Within PBEsol+D3(BJ), Sr substituting for La in LaAgIn5 [P4/mmm] (1 in 4) (remark: doubtful: it includes the strain energy of another functional's geometry) is found to have a ΔE_sub of 0.64 eV.
Within PET-OMAD-S (machine-learned potential), a Cu_Ag center in AgBa₄In [P4/mmm, #123] (1 in 4) is found to have a ΔE_sub of 0.64 eV.